Calculated properties

Hf4NbSn3 in I4/mcm by r2SCAN meta-GGA => density 11.40 g/cm³, energy above competing phases 12 meV/atom, cohesive energy 5.60 eV/atom, states at Fermi level 0.66 per eV per atom
tetragonal Be$_4$Te$_3$Se in P-4m2 by r2SCAN meta-GGA => density 4.87 g/cm³, energy above competing phases 28 meV/atom, cohesive energy 3.62 eV/atom